{"compound": "wolframite indium orthotantalate", "space_group": "P2/c", "method": "PBE", "lowest optical-branch frequency at the BZ center (negative for an imaginary mode) [1/cm]": 100.8}
{"compound": "Cu6Gd2P5", "space_group": "I4/mmm", "method": "PBE+U", "net spin moment [μB per atom]": 1.1}